Simulation summary

Task: estimate the r²SCAN result for a Si dangling bond (backed by two Si and one O) near the interface of HfO2 on Si(001) (0.6 Å into the Si from interface 2, the lower (001) face of Si against HfO2, total charge 0, reaction: among the atoms of Si-F + H2O, a step that breaks Si-F, Hf-O, O-Hf, Hf-O and O-H and forms Si-O, O-Hf, O-H, Hf-F and Hf-O) (remark: one path at one site in one model; a more direct path may be much lower; an end point may not be fully relaxed; not checked against measurements).
Answer: ΔE_TS relative to a lone neutral passivated DB and H2O gas 0.80 eV

Q: What does HSE06 give for an O3≡Si• dangling bond near the SiO2/Si0.75Ge0.25(110) interface, with the Si0.75Ge0.25 pseudomorphically strained to Si (4.3 Å into the amorphous SiO2 from interface 2, total charge 0, reaction: Si-Cl + H2O → Si-OH + HCl) (remark: one path at one site in one model; an end point may not be fully relaxed; not checked against measurements)?
A: The ΔE_TS relative to a lone neutral passivated DB and H2O gas is 1.08 eV and the FS energy vs. lone neutral passivated center and H2O(g) is 0.59 eV.

Task: estimate the r2SCAN+rVV10 result for a Ge dangling bond (backed by two Si and one Ge) near the interface of SiO2 on relaxed Si0.5Ge0.5(001) (1.4 Å into the Si0.5Ge0.5 from interface 1, total charge 0, reaction: Ge-Cl + H2O → Ge-OH + HCl) (remark: one path at one site in one model; an end point may not be fully relaxed; more than one step, with one saddle converged; not checked against measurements).
Answer: ΔE_TS relative to a lone neutral passivated DB and H2O gas 0.67 eV

Task: estimate the HSE06 result for a Si dangling bond (backed by three C) near the interface of SiO2 on 4H-SiC(11-20) (0.8 Å into the 4H-SiC from interface 1, total charge 0, reaction: Si-H + H2O → Si-OH + H2) (remark: one path at one site in one model; more than one step, with one saddle converged; not checked against measurements).
Answer: ΔE_TS relative to a lone neutral passivated DB and H2O gas 1.58 eV